Computed values

Mo5Si3 film grown by thermal ALD from successive MoI4, SiHCl3 and H2 exposures, in that order, on Si-terminated Mo5Si3(110), doses: 10 Pa for 2 s then 100 Pa for 10 s then 100 Pa for 10 s, with 5 s purges by a mean-field microkinetic model on RPBE//rev-vdW-DF2 (worse than guessing on published processes) (remark: this model missed its lab check; growth from the precursor alone may be false; some by-products' volatility is assumed; unlimited, CVD-like growth from an endless supply of gas, off the film's composition) → net Mo growth per cycle (400 °C) 4.0 atoms/nm², net Si growth per cycle (400 °C) 0.076 atoms/nm²
thermal ALD of MoSi2 on Si-terminated hexagonal MoSi2(10-11) from MoF6, then Si2Cl6, then H2, doses: 10 Pa for 2 s then 100 Pa for 10 s then 100 Pa for 10 s, with 5 s purges by a mean-field microkinetic model on RPBE//rev-vdW-DF2 (worse than guessing on published processes) (remark: this model missed its lab check; saturation is unsure, as dense layers rebuild the surface; no growth of MoSi2; that may be false, as this functional puts deposition too far uphill) → net Mo growth per cycle (400 °C) 0.052 atoms/nm², net Si growth per cycle (400 °C) 0.00 atoms/nm²